## monoclinic Hf4NbMoC6 [C2/m]
r2SCAN results
mean nearest-neighbour (NN) distance of niobium for a coordination number of 6: 2.250 Å
mean nearest-neighbour (NN) distance of molybdenum for a coordination number of 6: 2.242 Å

## monoclinic La2TaNbS8 [C2]
HSE06 results
mean nearest-neighbour (NN) distance of niobium for a coordination number of 6: 2.469 Å
mean nearest-neighbour (NN) distance of tantalum for a coordination number of 6: 2.461 Å

## LiNb3O8 [C2/c]
r2SCAN results
mean nearest-neighbour (NN) distance of niobium for a coordination number of 6: 2.013 Å